Calculated properties

Be2Br3Cl [Cm] by rev-vdW-DF2 -> volume 25.1 Å³ per atom
IrO2, sheet by GGA-PBEsol -> density of states within about 0.2 eV of the Fermi level 0.857 states/eV per atom
In3GaTe2Se2 [P3m1] by r2SCAN+D3(BJ) -> volume 31.4 Å³ per atom
NbSe2 (niobium(IV) selenide), two-dimensional structure, bilayer, 180° twist, Se above a hollow site by SCAN -> density of states within about 0.2 eV of the Fermi level 0.834 states/eV per atom
InGa3As2P2 [Pm], 2 + 2 superlattice by GGA-PBEsol -> computed band gap 0.68 eV
Sb2SeTe2, two-dimensional structure, 2L, twist angle 0°, Se aligned over a subsurface Te atom by HSE -> computed band gap 0.57 eV
SnBiSbTe4, sheet, two layers, parallel, Te over Bi by WC (remark: doubtful) -> electron affinity 4.44 eV
TiNiGe half-Heusler by GGA-PBEsol -> density 6.807 g/cm³, mean distance to the nearest neighbour 2.421 Å, lattice constant a 5.592 Å, mean distance from Ge to its 4 nearest neighbours 2.421 Å [measured: TiNiGe (NiTiSi type, Pnma): density 7.11 g/cm³ (293 K, X-ray density, X-ray diffraction)]
WMo2 [Fmmm] by AM05 -> density of states within about 0.4 eV of the Fermi level 0.592 states/eV per atom
MnFeCo2Ni2 [P4mm], 1 + 1 superlattice by MEAM (force field) -> volume 11.4 Å³ per atom
Cd2AsBr, two-dimensional structure, bilayer, 0° twist, Cd atop Br by SevenNet-l3i5+D3(BJ) (machine-learned potential) -> binding energy of the two layers 0.236 J/m²
ZrSnS4 [C2/m] by r2SCAN+D3(BJ) -> lattice constant a 13.33 Å, lattice constant b 3.654 Å, lattice constant c 6.410 Å, density 4.059 g/cm³, mean distance to the nearest neighbour 2.555 Å, β of the conventional cell 117.6 °
NaLiSb2Se4 [Pmm2], 3 + 3 superlattice by GGA-PBE -> volume 25.1 Å³ per atom
TaNbAsP [Imm2], 3/3 superlattice by GGA-PBEsol -> density of states within about 0.4 eV of the Fermi level 0.237 states/eV per atom
TiSiGe2 [P-4m2] by GGA-PBE -> formation energy 0.35 eV per atom
tetragonal BaNi2As2 [I4/mmm] by WC (remark: doubtful: it includes the strain energy of another functional's geometry) -> formation energy -0.66 eV per atom
TiSe2, sheet, two layers, turned 180°, Se over a deeper Se by r²SCAN -> work function 5.42 eV
Sn2STe [R-3m] by GGA-PBEsol -> volume 27.1 Å³ per atom
HfMoC2 [P-3m1] by PET-OMAD-S (machine-learned potential) -> formation energy -0.17 eV per atom
Ge4S2TeSe [Pm], 3/3 superlattice by GGA-PBEsol -> volume 21.6 Å³ per atom
NbWS2Se2 [Pm], 1/1 superlattice by r²SCAN -> density of states within about 0.4 eV of the Fermi level 0.345 states/eV per atom
Hg4Se2TeS [P3m1], 1/1 superlattice by PBE+D3(BJ) -> computed band gap 0.00 eV
RbAu3PBr [P3m1] by AM05 -> formation energy -0.23 eV per atom
TaMoSe4 [P-6m2] by optB88-vdW -> density of states within about 0.4 eV of the Fermi level 0.364 states/eV per atom